DFT results

With r2SCAN+rVV10, we obtain for PaS3 (protactinium sulfide) (P21/m) a per-atom electron population of the occupied Pa(6d) states of 2.7, a per-atom electron population of the occupied Pa(5f) states of 1.6, a VBM-referenced center of mass of the occupied Pa 5f partial DOS of -1.60 eV, a per-atom electron population of the occupied S(3p) states of 4.2 and a VBM-referenced center of mass of the occupied S 3p partial DOS of -2.38 eV.

With DFT (r2SCAN), we obtain for intermetallic NbRhIrZn (F-43m) a per-atom electron population of the occupied Zn(3d) states of 10 and a barycentre of the filled part of the Zn 3d band referenced to the Fermi energy of -7.71 eV.

With DFT (r2SCAN), we obtain for intermetallic ScMg2 (Cmcm) a per-atom electron population of the occupied Sc(3d) states of 2.1 and a barycentre of the filled part of the Sc 3d band referenced to the Fermi energy of -0.95 eV.

With DFT (r2SCAN), we obtain for Pr2Sm2O4Se3 (Amm2) a per-atom electron population of the occupied Pr(5d) states of 1.4, a VBM-referenced center of mass of the occupied Pr 5d partial DOS of -3.29 eV, a per-atom electron population of the occupied Sm(5d) states of 1.3, a VBM-referenced center of mass of the occupied Sm 5d partial DOS of -3.34 eV, a per-atom electron population of the occupied O(2p) states of 4.8 and a VBM-referenced center of mass of the occupied O 2p partial DOS of -3.09 eV.

Calculations on La4Zr3O12 (lanthanum zirconium oxide) (P-1) with DFT (r2SCAN) yield a per-atom electron population of the occupied La(5d) states of 1.1, a VBM-referenced center of mass of the occupied La 5d partial DOS of -2.17 eV, a per-atom electron population of the occupied La(4f) states of 0.2, a VBM-referenced center of mass of the occupied La 4f partial DOS of -1.15 eV, a per-atom electron population of the occupied Zr(4d) states of 1.7 and a VBM-referenced center of mass of the occupied Zr 4d partial DOS of -2.56 eV.

Calculations on intermetallic Sr2Sc3Bi4 (P21/c) with r2SCAN+rVV10 yield a per-atom electron population of the occupied Sc(3d) states of 1.8, a barycentre of the filled part of the Sc 3d band referenced to the Fermi energy of -2.07 eV, a per-atom electron population of the occupied Bi(6s) states of 1.7, a barycentre of the filled part of the Bi 6s band referenced to the Fermi energy of -11.30 eV, a per-atom electron population of the occupied Bi(6p) states of 4.3 and a barycentre of the filled part of the Bi 6p band referenced to the Fermi energy of -2.83 eV.

With DFT (r2SCAN), we obtain for Tl3ScF6 (thallium scandium fluoride) (Fm-3m) a per-atom electron population of the occupied F(2p) states of 5.6 and a VBM-referenced center of mass of the occupied F 2p partial DOS of -3.19 eV.

With DFT (r2SCAN), we obtain for HfZrSb (hafnium zirconium antimonide) (P4/nmm) a per-atom electron population of the occupied Hf(5d) states of 3.3, a barycentre of the filled part of the Hf 5d band referenced to the Fermi energy of -1.90 eV, a per-atom electron population of the occupied Zr(4d) states of 3.2, a barycentre of the filled part of the Zr 4d band referenced to the Fermi energy of -2.08 eV, a per-atom electron population of the occupied Sb(5s) states of 1.4 and a barycentre of the filled part of the Sb 5s band referenced to the Fermi energy of -10.56 eV.

With DFT (r2SCAN), we obtain for scheelite-type YVO4 (I41/a) a per-atom electron population of the occupied Y(4d) states of 1.1, a VBM-referenced center of mass of the occupied Y 4d partial DOS of -3.01 eV, a per-atom electron population of the occupied V(3d) states of 2.9, a VBM-referenced center of mass of the occupied V 3d partial DOS of -3.33 eV, a per-atom electron population of the occupied O(2p) states of 4.8 and a VBM-referenced center of mass of the occupied O 2p partial DOS of -2.24 eV.

With DFT (r2SCAN), we obtain for intermetallic V3W2 (C2/m) a per-atom electron population of the occupied V(3d) states of 3.9, a barycentre of the filled part of the V 3d band referenced to the Fermi energy of -1.47 eV, a per-atom electron population of the occupied W(5d) states of 5.1 and a barycentre of the filled part of the W 5d band referenced to the Fermi energy of -2.28 eV.

With DFT (r2SCAN), we obtain for intermetallic Y3Mg2Pt3In (Amm2) a per-atom electron population of the occupied In(5p) states of 2.5 and a barycentre of the filled part of the In 5p band referenced to the Fermi energy of -2.79 eV.

Calculations on Ca3Au2Ge3 (calcium gold germanide) (Cmcm) with DFT (r2SCAN) yield a per-atom electron population of the occupied Au(5d) states of 9.7, a barycentre of the filled part of the Au 5d band referenced to the Fermi energy of -4.99 eV, a per-atom electron population of the occupied Ge(4s) states of 1.6, a barycentre of the filled part of the Ge 4s band referenced to the Fermi energy of -8.39 eV, a per-atom electron population of the occupied Ge(4p) states of 3.6 and a barycentre of the filled part of the Ge 4p band referenced to the Fermi energy of -2.44 eV.

With DFT (r2SCAN), we obtain for intermetallic BaPd2AgIn4 (R-3m) a per-atom electron population of the occupied Ba(5p) states of 5.9, a barycentre of the filled part of the Ba 5p band referenced to the Fermi energy of -14.03 eV, a per-atom electron population of the occupied Pd(4d) states of 9.4, a barycentre of the filled part of the Pd 4d band referenced to the Fermi energy of -3.07 eV, a per-atom electron population of the occupied Ag(4d) states of 9.7 and a barycentre of the filled part of the Ag 4d band referenced to the Fermi energy of -5.58 eV.

With DFT (r2SCAN), we obtain for Zr2GaP (zirconium gallium phosphide) (Cmcm) a per-atom electron population of the occupied P(3p) states of 3.8 and a barycentre of the filled part of the P 3p band referenced to the Fermi energy of -4.04 eV.

With DFT (r2SCAN), we obtain for intermetallic VNi2Pd6 (C2/m) a per-atom electron population of the occupied V(3d) states of 3.7, a barycentre of the filled part of the V 3d band referenced to the Fermi energy of -2.32 eV, a per-atom electron population of the occupied Ni(3d) states of 8.8, a barycentre of the filled part of the Ni 3d band referenced to the Fermi energy of -1.80 eV, a per-atom electron population of the occupied Pd(4d) states of 9.3 and a barycentre of the filled part of the Pd 4d band referenced to the Fermi energy of -3.12 eV.

With r2SCAN+rVV10, we obtain for SrYAuTe3 (Cmcm) a per-atom electron population of the occupied Y(4d) states of 1.9, a per-atom electron population of the occupied Au(5d) states of 9.8, a VBM-referenced center of mass of the occupied Au 5d partial DOS of -4.41 eV, a per-atom electron population of the occupied Te(5s) states of 1.8, a VBM-referenced center of mass of the occupied Te 5s partial DOS of -11.34 eV and a per-atom electron population of the occupied Te(5p) states of 4.8.